Computed values

Task: estimate the harmonic transition-state theory on r2SCAN+rVV10//rev-vdW-DF2 result for SiHF3* → SiF3* + H* on the Si-terminated (10-11) surface of hexagonal MoSi2 (remark: the same calculation in rev-vdW-DF2 missed its lab check on barriers; the saddle is mainly another motion than the bond's breaking).
Answer: log10 k_f(200 °C) in s⁻¹ 7.4, log10 k_f(300 °C) in s⁻¹ 8.1, log10 k_f(400 °C) in s⁻¹ 8.6, log10 of the site-normalized backward rate constant in s⁻¹ at unit coverages, 300 °C 1.3 and log10 of the reaction probability per incident gas molecule at 300 °C -5.0

Task: estimate the r2SCAN+rVV10 result for HfO2 (polar orthorhombic Pca2₁) doped with Be on 3.12% of the cation sublattice and charge-balanced by vacancies on 1.56% of O sites (σ = 0, Hf31BeO63 SQS (one configuration), homogeneous P reversal through Pbcm, O anions traversing the metal planes) (remark: this method missed its lab check; real films switch at far lower fields).
Answer: intrinsic E_c from the steepest slope of the path (forward) 25.0 MV/cm and ideal coercive field from the steepest point of the switching energy profile, backward 17.1 MV/cm

Task: estimate the ωB97M-V/SMD//B3LYP-D4 result for the first transition state in the aqueous cleavage of the Ga-N bond of Ga(OH)2(H2O)-NHGa(OH)2(H2O) (a cluster model of GaN) by acetic acid (3 further explicit waters, etchant at 1 mol/L, a path on which the metal first binds the new group; at this point: Ga-O forms and H transfer).
Answer: Wiberg bond index (WBI) for the Ga-N bond to the departing group 0.53, charge of the central Ga in Knizia's intrinsic atomic orbital scheme 1.30 e, partial charge on the leaving nitrogen from intrinsic atomic orbital analysis -0.95 e and Wiberg index for the partially formed Ga-O bond 0.21

Q: What does rev-vdW-DF2 give for NO adsorbed on the Si-terminated TaSi2(10-12) surface (remark: the surface itself rearranges)?
A: The ZPE change on adsorption is 0.05 eV, the q_Bader(ads) is -1.74 e, the ΔΦ upon adsorption (1 adsorbate per 1.53 nm²) is 0.05 eV and the highest adsorbate normal-mode frequency (harmonic approximation) is 893 cm⁻¹.